Formula	Space group	measured	Theory	Enthalpy of formation [eV/atom]
Sr<sub>2</sub>Pd<sub>3</sub>O<sub>8</sub>	R-3m	-	DFT (r2SCAN)	-1.37
Ca<sub>2</sub>Mg(CO<sub>3</sub>)<sub>3</sub>	P31c	-	DFT (r2SCAN)	-2.35
fcc tin	-	Sn (grey, Fd-3m): formation enthalpy = -2.13 kJ/mol (298 K)	DFT (r2SCAN)	0.25
MoAl<sub>12</sub>	Im-3	-	DFT (r2SCAN)	-0.11
Ag<sub>5</sub>(BF<sub>4</sub>)<sub>2</sub>F<sub>4</sub>	P-1	-	DFT (r2SCAN)	-2.03
sodium germanate	Cmc2<sub>1</sub>	-	DFT (r2SCAN)	-1.95
CsLi<sub>2</sub>BS<sub>3</sub>	Pnma	-	DFT (r2SCAN)	-1.25
Ca3Ni2O7	Cmc21	-	r2SCAN+U	-2.02
La<sub>2</sub>CoIrO<sub>6</sub>	P2<sub>1</sub>/c	-	r2SCAN+U	-2.50
Ba(OH)Cl·2H<sub>2</sub>O	P4/nmm	BaCl2Ba(OH)2(H2O)4 (phase not stated): formation enthalpy = -3037.6 kJ/mol (298 K)	r2SCAN+rVV10	-1.63
BaSn<sub>2</sub>O<sub>3</sub>	Cmcm	-	DFT (r2SCAN)	-1.96
lanthanum tantalate	C2/c	-	DFT (r2SCAN)	-3.52
CuGaCr<sub>4</sub>Se<sub>8</sub>	F-43m	-	DFT (r2SCAN)	-0.79
KAuTe	P63/mmc	-	r2SCAN+rVV10	-0.73
Sc2AsS	R-3m	-	DFT (r2SCAN)	-1.87
delafossite-type copper tantalum nitride	-	-	DFT (r2SCAN)	-0.70
Sc<sub>4</sub>Ti<sub>3</sub>O<sub>12</sub>	P1	-	DFT (r2SCAN)	-3.59
cryolite-type sodium hexafluoroferrate	-	-	r2SCAN+U	-2.90
MgGa2Te3Se	P1	-	r2SCAN+rVV10	-0.65
CdSiN<sub>2</sub>	I-42d	-	DFT (r2SCAN)	-0.73
ThB<sub>2</sub>C	R-3m	-	DFT (r2SCAN)	-0.59
BiCuSe<sub>2</sub>	Pnma	BiCuSe2 (phase not stated): formation enthalpy = -105.9 kJ/mol (298 K, EMF)	r2SCAN+rVV10	-0.31
spinel Y<sub>2</sub>MgTe<sub>4</sub>	-	-	r2SCAN+rVV10	-1.49
samarium trihydride	P-3c1	-	DFT (r2SCAN)	-0.69